First-principles data

compound; system; theory; remark; result
gaseous Zr(OtBu); name: (tert-butoxo)zirconium; ωB97M-V//ωB97X-D3(BJ); not checked against measurements; "vertical IP 5.92 eV; adiabatic ionisation energy 5.86 eV; electron affinity at the fixed neutral geometry 0.18 eV; adiabatic electron affinity EA_ad 0.34 eV; negative-ion vertical detachment energy 0.47 eV"
C2 loss from cyclo[C(CC)CCCHCHCH]* on Ru(10-15) to give cyclo[CCCCHCHCH]* and C2*; -; optB88-vdW//rev-vdW-DF2; not checked against measurements; reaction energy relative to isolated adsorbed species, without coadsorbate interactions 0.10 eV
bare Mo(110) versus hydroxylated monoclinic ZrO2(-111), with 4.5 bridging OH per nm²; initial uptake of MoCl5 with no inhibitor, precursor at 10 Pa; transition-state theory on rev-vdW-DF2//r2SCAN+rVV10 (no better than guessing on published processes); "this method missed its lab check on sticking probabilities; first steps on ideal surfaces, not a film's selectivity; this approach missed its lab check on selectivity; uptake on Mo(110) may be too high; uptake on ZrO2 may be too high"; "log10 uptake rate on Mo(110) minus log10 uptake rate on ZrO2 at 250 °C 0.0; log10 uptake rate on Mo(110) minus log10 uptake rate on ZrO2 at 400 °C 0.0; log10 uptake rate on Mo(110) minus log10 uptake rate on ZrO2 at 550 °C 0.0"
amorphous SiO2 with 4.1 OH/nm²; "(benzene)(1,3-cyclohexadiene)ruthenium adsorbed on a full inhibitor layer of acetic acid (bound by AcOH + OH* → C2H3O2* + H2O; 3.4 per nm²), 1.45 nm² cell"; rev-vdW-DF2//r2SCAN+rVV10; "not checked against measurements; one patch of a glass that a learned potential made; the slab has a lower form"; adsorption energy for molecular (undissociated) adsorption, negative if favorable -0.66 eV
COOH* fragmentation step giving CO* + OH* on a CoAl(110) slab with an Al/Co mixed termination; -; rev-vdW-DF2; this method missed its lab check; forward barrier Ea,fwd, referenced to the adsorbed reactant 0.48 eV
gaseous Si(allyl)(OMe)3⁺; doublet, rearranged, cation of: (allyl)trimethoxysilane; ωB97X-D3(BJ); -; "smallest Si–C separation 2.027 Å; smallest Si–O separation 1.597 Å"
gas-phase dissociative ionization e⁻ + InMe2(dmae) → InMe2 + dmae⁺ (rearranged) + 2 e⁻; dmae: 2-dimethylaminoethoxo; r2SCAN-D4//ωB97X-D3(BJ); not checked against measurements; thermochemical threshold at 0 K 8.87 eV
amorphous Si3N4 film surface with NH2 and NH site densities of 4.3 and 4.3 nm⁻², respectively; "reaction [C3H4F3S]* + MoO2Cl2 → Cl* + [C3H4F3S]MoO2Cl at a full inhibitor layer of CF3C2H4SH (bound by CF3C2H4SH + NH2* → C3H4SF3* + NH3; 3.4 per nm²), less one molecule per cell,, 1.16 nm² cell, gas at 10 Pa"; transition-state theory on rev-vdW-DF2//r2SCAN+rVV10; "not checked against measurements; a higher saddle may lie on the way; a lower path may exist; an unconfirmed saddle; its edge-sharing tetrahedra may be unusually reactive; one patch of a glass that a learned potential made; the by-product is still bonded; the reference layer relaxed to a lower form; the slab has a lower form; with estimated vibrations"; "log10 of the net rate per site in s⁻¹ at 250 °C, for this reaction in the absence of competing ones -9.5; log10 of the net rate per site in s⁻¹ at 400 °C, for this reaction in the absence of competing ones -7.6; log10 of the net rate per site in s⁻¹ at 550 °C, for this reaction in the absence of competing ones -6.4"
non-crystalline In–Ga–Zn oxide with [In]:[Ga]:[Zn] = 1:1:4; "O atom (bonded to 2 In and 1 Zn; 3.35 Å from the defect) at interstitial H (charge +1; as a hydroxyl; nearest metals Ga at 2.4 Å, Zn at 2.6 Å, In at 2.6 Å, Ga at 3.1 Å and Ga at 3.5 Å)"; HSE06 on r2SCAN geometries; "such values missed their lab check; a learned potential made the glass"; ¹⁷O quadrupolar coupling constant C_Q 6.33 MHz
bond scission in SiCl3I* yielding SiCl3* + I* on hexagonal MoSi2(10-11) terminated by Si atoms; -; harmonic transition-state theory on r2SCAN+rVV10//rev-vdW-DF2; the same calculation in rev-vdW-DF2 missed its lab check on barriers; "log10(kf/s⁻¹) at 200 °C 8.4; log10(kf/s⁻¹) at 300 °C 9.1; log10(kf/s⁻¹) at 400 °C 9.7; log10 γ at 300 °C, γ = reaction probability per gas-surface collision -3.2"
second transition state in the aqueous cleavage of the Si-Si bond of SiH2(OH)-SiH3 (a cluster model of silicon) by HF2⁻; "3 further explicit waters, etchant at 1 mol/L, associative path; at this point: Si-Si breaks"; ωB97M-V/SMD//B3LYP-D4; -; "Si-Si WBO (bond to leaving group) 0.31; IAO partial charge of the central Si 1.33 e; net atomic charge of the leaving Si from IAO population analysis -0.21 e"
bare Cu(111); "reaction Hf(NMe2)4 → C8H23HfN4* + H* (by C-H scission; Hf(NMe2)4 = tetrakis(dimethylamido)hafnium) at a full inhibitor layer of butyl(dimethylamino)dimethylsilane (bound by SiMe2(nBu)(NMe2) → SiC8H20N* + ½ H2; 1.3 per nm²), 1.48 nm² cell"; r2SCAN+rVV10; -; "transition-state C–H distance (reacting atoms) 2.04 Å; transition-state H–Cu distance (reacting atoms) 1.71 Å; transition-state C–Cu distance (reacting atoms) 2.78 Å"